{"compound": "B at the Σ11 (332)[1-10] STGB in bcc Mo", "system": "most favorable interstitial site, 1 solute per 0.93 nm² of boundary", "method": "DFT (r2SCAN)", "remark": "this method missed its lab check", "energy of the segregated solute minus that of the solute on an interstitial site in bulk Mo [eV]": -2.35}